Within r2SCAN+rVV10, yttrium ruthenium iodide (Y2RuI2) (P21/m, monoclinic) (without spin polarization) is found to have a volume of 30.1 Å³/atom. Within a learned potential, on a structure that the potential relaxed and DFT didn't, NaHfBi (P4/nmm) is found to have a volume by a learned potential, on a structure that it relaxed and DFT didn't of 26.93 Å³ per atom, a formation energy by a learned potential, on a structure that it relaxed and DFT didn't of -0.226 eV per atom and an energy above rivals by a learned potential, on a structure that it relaxed and DFT didn't of 139 meV per atom. K2NbO3(OH) (Cm, monoclinic) (gap: HSE06, wavelength: 589, thickness: 500) was studied in r2SCAN with independent particles and HSE06's gap, where absorption reaches 1 per μm (remark: by direct transitions alone, 0.77 eV above the indirect gap), where its photon energy at which absorption reaches 1 per μm equals 4.16 eV. Within r2SCAN, the Ti-Os-Ir-Ga compound Ti3OsIr2Ga3 (P-62m, hexagonal) is found to have an energy of formation of -0.73 eV/atom. Within r2SCAN+rVV10, AcGaO3 (R3m) (remark: without LO-TO splitting) is found to have a top optical phonon of 660 cm-1. Within HSE06, bismuth titanium molybdenum oxide (Bi2TiMoO8) (C2, monoclinic) is found to have a computed least direct gap of 2.83 eV, a computed band gap with spin-orbit coupling of 2.63 eV, a density of 7.30 g/cm³ and an energy above competing phases of 53 meV/atom. barium iron arsenide (BaFe2As2) (I4/mmm, tetragonal) was studied in r2SCAN, where its energy of formation equals -0.68 eV/atom. Within r2SCAN, cesium tantalum oxide (CsTaO3) (Pm-3m, cubic) is found to have a density of 8.65 g/cm³, an energy above competing phases of 239 meV/atom and a cohesive energy of 6.05 eV/atom. Within r2SCAN with independent particles and r2SCAN's gap, at 2000 nm, sodium platinum telluride (Na2PtTe2) (Cmc21, orthorhombic) (gap: own, wavelength: 2000, thickness: 500) is found to have a refractive index at 2000 nm of 3.06 and a birefringence at 2000 nm of 0.888. Within r2SCAN+rVV10, gallium iodide (Ga2I3) (R-3, rhombohedral) is found to have a density of 4.62 g/cm³, an energy above competing phases of 13 meV/atom and a cohesive energy of 2.52 eV/atom. the Ac-Cu compound Ac2Cu (P-3m1, trigonal) was studied in isotropic Eliashberg theory in PBEsol, where its superconducting temperature by isotropic Eliashberg theory equals 3.3 K. Within r2SCAN, Ni3Sn-type Mg0.75Cd0.25 is found to have a computed band gap of 0.00 eV.